Computed values

Calculations on α-PbO2-type TiO2 with 1 Zn for Ti and 1 O vacancy in 8 formula units (lowest arrangement found, stress-free) with HSE06 on r2SCAN+rVV10 geometries (remark: the same calculation in r2SCAN+rVV10 missed its lab check; these methods wrongly put other TiO2 phases below rutile; the α-PbO2-type cell's phonons weren't tested) yield a total energy referenced to the rutile polymorph of 11.3 meV per formula unit.